According to DFT-PBEsol, ScAgS2 in P-42_1m (remark: doubtful) has a static dielectric constant of 28. According to DFT-r2SCAN, Ti3Nb3Si4 in Amm2 has a density of 5.732 g/cm³, a mean distance to the nearest neighbour of 2.509 Å, a lattice constant a of 3.448 Å, a lattice constant b of 9.460 Å, a lattice constant c of 9.496 Å and a mean distance from the Nb site to its first shell of neighbours of 2.649 Å. According to DFT (LDA), GaAl3N2As2 in P3m1 (remark: doubtful: it includes the strain energy of another functional's geometry) has a formation energy of -0.5 eV/atom. According to PET-OMat-S (machine-learned potential), In4PAs2Sb in P-4m2 (remark: without LO-TO splitting) has a highest zone-center phonon frequency of 273 cm-1. At the DFT-r2SCAN level, RbIF6 in R-3 (same cell size and shape as CsIF6) (remark: without LO-TO splitting) shows a highest zone-center phonon frequency of 566 cm-1. At the evGW@r2SCAN level, KIn2ClBr2 in I4/mmm shows a calculated band gap of 3.0 eV. At the WC level, NaLiLaScTe4 in P2/m (remark: doubtful: it includes the strain energy of another functional's geometry) shows an energy of mixing from Li2LaScTe4 and Na2LaScTe4 in the P2/m structure of -9.365 meV/atom. At the DFT-r2SCAN level, gallium monoarsenide in P6_3mc (same cell size and shape as InAs) shows a calculated band gap of 0.0 eV. Experimentally, unstrained GaAs (phase not stated) has a band gap of 1.4 eV (n+ layer, rounded value). According to AM05, IrNiIn4 in P4/mmm has a formation energy of -0.1 eV/atom. At the PET-OMAD-S (machine-learned potential) level, Zr2Ti2PbSb in I4mm shows a bulk modulus of 109 GPa. At the DFT-PBEsol level, MgB2GeO6 in R-3 shows a formation energy of -2.4 eV/atom. According to DFT-r2SCAN, SrZnSb in P6_3/mmc has a formation energy of -0.7 eV/atom. According to OFR2, Ti2WAl3 in Cmmm has a formation energy of -0.3 eV/atom. At the r2SCAN+D3(BJ) level, ScVO2Cl2 in Pmm2 shows a largest spin moment on one atom of 1.653 μB and an energy of mixing from ScOCl and VOCl in the Pmmn structure of 20.28 meV/atom. At the rVV10 level, Cd4Cl3FAt4 in I-42m shows a lowest optical phonon at the zone centre (negative if imaginary) of -91.42 cm⁻¹. At the vdW-DF-cx level, Mg3HgS4 in P-43m (under biaxial strain of +2% in the (110) plane) shows a volume of 24 Å³/atom.